Y6P5S (space group C2/m); r²SCAN; avg. Bader vol. (Y) 15.0 Å3; avg. Bader vol. (P) 30.6 Å3; avg. Bader vol. (S) 28.3 Å3
TaW (space group Cmme); r²SCAN; avg. Bader vol. (Ta) 16.5 Å3; avg. Bader vol. (W) 17.2 Å3
Ba2CdPuS5 (space group Cmc21); r2SCAN+rVV10; avg. Bader vol. (Ba) 26.2 Å3; avg. Bader vol. (Cd) 19.4 Å3; avg. Bader vol. (Pu) 19.1 Å3; avg. Bader vol. (S) 29.6 Å3
La2MgGe2 (space group P4/mbm); r²SCAN; avg. Bader vol. (La) 25.1 Å3; avg. Bader vol. (Mg) 16.1 Å3; avg. Bader vol. (Ge) 32.3 Å3
Pt<sub>6</sub>Ni<sub>2</sub>LaCaB<sub>2</sub> (space group Cmmm); r²SCAN; avg. Bader vol. (Ca) 12.1 Å3; avg. Bader vol. (La) 20.8 Å3; avg. Bader vol. (Ni) 12.6 Å3; avg. Bader vol. (Pt) 19.2 Å3; avg. Bader vol. (B) 6.4 Å3
La<sub>3</sub>Mg<sub>3</sub>Ir<sub>2</sub>Au intermetallic (space group P-62m); r²SCAN; avg. Bader vol. (La) 22.9 Å3; avg. Bader vol. (Mg) 8.0 Å3; avg. Bader vol. (Ir) 36.2 Å3; avg. Bader vol. (Au) 43.4 Å3
strontium aluminum zirconium oxide Sr<sub>3</sub>Al<sub>2</sub>ZrO<sub>8</sub> (space group P-3m1); r²SCAN; avg. Bader vol. (Sr) 17.0 Å3; avg. Bader vol. (Al) 3.5 Å3; avg. Bader vol. (Zr) 9.6 Å3; avg. Bader vol. (O) 15.9 Å3
mercury cadmium sulfide HgCdS<sub>2</sub> (space group P2<sub>1</sub>/m); r2SCAN+rVV10; avg. Bader vol. (Hg) 24.7 Å3; avg. Bader vol. (Cd) 19.5 Å3; avg. Bader vol. (S) 26.4 Å3
Y<sub>6</sub>CoPd<sub>2</sub> intermetallic (space group P2<sub>1</sub>/c); r²SCAN; avg. Bader vol. (Y) 21.9 Å3; avg. Bader vol. (Co) 29.3 Å3; avg. Bader vol. (Pd) 37.6 Å3
CaHfSb (space group P4/nmm); r2SCAN+rVV10; avg. Bader vol. (Ca) 14.8 Å3; avg. Bader vol. (Hf) 21.3 Å3; avg. Bader vol. (Sb) 41.5 Å3
C<sub>14</sub>H<sub>14</sub>Cl<sub>2</sub>N<sub>2</sub>O<sub>4</sub> (space group P-1); r2SCAN+rVV10; avg. Bader vol. (C) 8.6 Å3; avg. Bader vol. (H) 5.7 Å3; avg. Bader vol. (O) 16.8 Å3; avg. Bader vol. (N) 13.3 Å3; avg. Bader vol. (Cl) 28.9 Å3
Pd<sub>2</sub>PtZn intermetallic (space group P4/mmm); r²SCAN; avg. Bader vol. (Pd) 15.0 Å3; avg. Bader vol. (Pt) 17.8 Å3; avg. Bader vol. (Zn) 10.6 Å3